Calculations on cubic VNi (space group Pm-3m) with DFT-PBEsol yield a net magnetic moment of 0.6 μB/atom.
With DFT (LDA), we obtain for tetragonal Ba4PbO5 (space group I4) a calculated smallest direct gap of 2.582 eV.
Calculations on trigonal SrZn7O8 (space group P3m1) with DFT-r2SCAN yield a mean electron effective mass of 0.21 m_e.
With r²SCAN-L, we obtain for rhombohedral B5SbAs4 (space group R3m) a hole mass (harmonic mean over directions) of 0.278 m_e.